NiSi₂ in Fm3̄m, #225, Cr hopping between interstitial positions; r²SCAN; net atomic charge of Cr from Bader analysis, lowest-energy state: 0.42 e; μ(Cr) in the lowest-energy state: 0 μB; relaxation volume Ω_rel of the lowest-energy state: 5.4 Å^3; nearest chromium-silicon separation in the lowest-energy state: 2.42 Å; nearest chromium-nickel separation in the lowest-energy state: 2.72 Å
NbN in P6̄m2, #187, Cr diffusion by exchange with a vacancy, on Nb's site, paired with a vacancy of Nb; r²SCAN; net atomic charge of Cr from Bader analysis, lowest-energy state: 1.17 e; μ(Cr) in the lowest-energy state: 2.45 μB; relaxation volume Ω_rel of the lowest-energy state: -7.3 Å^3; nearest chromium-nitrogen separation in the lowest-energy state: 2.14 Å; nearest chromium-niobium separation in the lowest-energy state: 2.71 Å
Nb in Im-3m, interstitial Cr; r²SCAN; QTAIM atomic charge q(Cr): -0.71 e; μ(Cr): 0 μB; defect relaxation volume: 18.5 Å^3; minimum Cr-Nb distance: 2.21 Å
Ta4N5 in I4/m, Cr migration by the interstitial mechanism; r²SCAN; Bader atomic charge of chromium in the transition-state configuration: 1.56 e; magnetic moment of Cr at the transition state: 2.44 μB; V_rel (saddle point): 10.6 Å^3; shortest Cr–N separation in the transition-state geometry: 2.04 Å
RuTi in Pm-3m, Cr on Ru's site; r²SCAN; QTAIM atomic charge q(Cr): -0.49 e; μ(Cr): 0 μB; defect relaxation volume: -1.6 Å^3; minimum Cr-Ti distance: 2.61 Å; minimum Cr-Ru distance: 3.07 Å
MoSi₂ in I4/mmm, #139, Cr at the Mo position (Cr_{Mo}); r²SCAN; QTAIM atomic charge q(Cr): 0.45 e; μ(Cr): 0 μB; minimum Cr-Si distance: 2.56 Å; minimum Cr-Mo distance: 3.19 Å